DFT-PBE predicts that a (010)-oriented zirconium disulfide surface (No. 14) (slab thickness = 6.3 Å) (remark: doubtful: it includes the strain energy of another functional's geometry) has a surface energy per unit area of 0.91 J m-2.

PET-OMAD-S (machine-learned potential) predicts that a (100)-oriented C5 Si1 Ta6 surface (No. 12) (slab thickness = 9.7 Å) has a surface energy per unit area of 3.52 J m-2.

AM05 gives the (11-20) surface of WMoSb2 (P-6m2) (5.4 Å film) (remark: doubtful: it includes the strain energy of another functional's geometry) a surface energy per unit area of 0.82 J m-2.

revPBE+U predicts that the (110) surface of gamma-CuBr (F-43m) (15.8 Å film) (remark: doubtful: it includes the strain energy of another functional's geometry) has a surface energy per unit area of 0.01 J m-2.

DFT-PBEsol predicts that the (11-20) surface of wurtzite CdS (P63mc) (10.3 Å film) has a surface energy per unit area of 0.40 J m-2.

DFT (LDA) predicts that the (111) surface of K2S (Fm-3m) (8.6 Å film) has a surface energy per unit area of 0.29 J m-2.

DFT-PBE predicts that a (110)-oriented Ag1 Cd1 Li2 surface (No. 216) (slab thickness = 6.9 Å) (remark: doubtful: it includes the strain energy of another functional's geometry) has a surface energy per unit area of 0.77 J m-2.

DFT-PBE predicts that a (11-20)-oriented Ga1 N2 Sc1 surface (No. 156) (slab thickness = 5.1 Å) has a surface energy per unit area of 1.40 J m-2.

DFT-PBE predicts that a (001)-oriented Cd1 Mg2 surface (No. 63) (slab thickness = 5.0 Å) has a surface energy per unit area of 0.55 J m-2.

DFT (r2SCAN) predicts that a (111)-oriented Ir1 Si2 surface (No. 225) (slab thickness = 13.1 Å) has a surface energy per unit area of 1.17 J m-2.

DFT-PBE predicts that a (001)-oriented beta-NbNO surface (slab thickness = 7.6 Å) (remark: doubtful: it includes the strain energy of another functional's geometry) has a surface energy per unit area of 1.21 J m-2.

PET-OMAD-S (machine-learned potential) predicts that a (100)-oriented Hf2 Ta3 surface (No. 12) (slab thickness = 6.9 Å) has a surface energy per unit area of 1.89 J m-2.

DFT-PBEsol gives a (11-20)-oriented As1 B1 Ga1 Sb1 surface (No. 160) (slab thickness = 5.8 Å) a surface energy per unit area of 0.85 J m-2.

DFT (LDA) predicts that a (10-10)-oriented tungsten mononitride surface (No. 186) (slab thickness = 5.0 Å) has a surface energy per unit area of 1.57 J m-2.

DFT-PBEsol predicts that a (100)-oriented Fe1 Ni1 surface (No. 59) (slab thickness = 6.3 Å) has a surface energy per unit area of 2.68 J m-2.

PET-OMat-S (machine-learned potential) gives the (001) surface of B20 CoGe (P213) (6.8 Å film) a surface energy per unit area of 1.26 J m-2.

DFT (r2SCAN) predicts that a (010)-oriented C6 Ti2 V1 Zr3 surface (No. 12) (slab thickness = 9.6 Å) (remark: doubtful: it includes the strain energy of another functional's geometry) has a surface energy per unit area of 3.27 J m-2.

MACE-MPA-0 (machine-learned potential) predicts that a (010)-oriented Cd3 S1 Se2 surface (No. 36) (slab thickness = 7.4 Å) has a surface energy per unit area of 0.24 J m-2.

r²SCAN+rVV10 predicts that the (311) surface of Rh (Fm-3m) (11.4 Å film) (remark: doubtful: it includes the strain energy of another functional's geometry) has a surface energy per unit area of 3.06 J m-2.

MEAM (force field) gives a (110)-oriented B2 TiCo surface (slab thickness = 6.3 Å) a surface energy per unit area of 2.86 J m-2.

MEAM (force field) gives a (010)-oriented Cu3 Pt1 surface (No. 12) (slab thickness = 4.1 Å) a surface energy per unit area of 1.65 J m-2.

DFT-PBEsol gives a (010)-oriented Ge2 Pb1 Sn3 surface (No. 44) (slab thickness = 20.1 Å) a surface energy per unit area of 0.73 J m-2.

DFT-PBE gives a (010)-oriented Ge1 N2 Sn1 surface (No. 46) (slab thickness = 11.7 Å) a surface energy per unit area of 0.97 J m-2.

DFT-PBE predicts that a (11-20)-oriented lithium aluminum disulfide surface (No. 160) (slab thickness = 7.6 Å) has a surface energy per unit area of 0.31 J m-2.

DFT-PBEsol predicts that the (111) surface plane of blue gold (AuIn<sub>2</sub>) (slab thickness = 7.5 Å) has a surface energy per unit area of 0.65 J m-2.

rigid-ion Morse (force field) predicts that a (0001)-oriented quartz-type germania surface (slab thickness = 5.7 Å) has a surface energy per unit area of 2.29 J m-2.

MACE-MPA-0 (machine-learned potential) gives a (001)-oriented Ni1 Pd1 Si2 surface (No. 11) (slab thickness = 11.7 Å) a surface energy per unit area of 1.56 J m-2.

DFT-PBEsol gives the (010) surface of Zr2SiGe (Pmn21) (7.0 Å film) a surface energy per unit area of 2.26 J m-2.

PET-OMat-S (machine-learned potential) predicts that a (11-20)-oriented Al1 As1 In1 P1 surface (No. 156) (slab thickness = 8.2 Å) has a surface energy per unit area of 0.56 J m-2.

PET-OMat-S (machine-learned potential) gives the (100) surface of Pd2Ni5 (C2/m) (12.0 Å film) a surface energy per unit area of 2.17 J m-2.

PET-OMAD-S (machine-learned potential) predicts that the (001) surface of RuIn3 (P42/mnm) (7.2 Å film) has a surface energy per unit area of 1.41 J m-2.

MEAM (force field) predicts that a (110)-oriented tungsten surface (No. 229) (slab thickness = 11.2 Å) has a surface energy per unit area of 3.38 J m-2. As measured, W (Im-3m) has a mean surface energy of 2.8 J/m² (crystal-vapor).